DFT results

[DFT (LDA)] AgAl₄ (space group #166): average volume per atom = 16 Å³/atom
[DFT-PBEsol] TaNi (space group #123): ρ(300 K) = 15 micro-ohm cm
[DFT-PBEsol] La₃Y₂LuSb₃Bi₃ (space group #8): electronic DOS in a window of about ±0.4 eV centered on the Fermi energy = 0.194 states/eV per atom
[DFT-PBEsol] Sc4Se3STe2 (space group C2), -2% biaxial strain in the (010) plane: lowest ω_opt(Γ) (< 0 if imaginary) = 20.55 cm^-1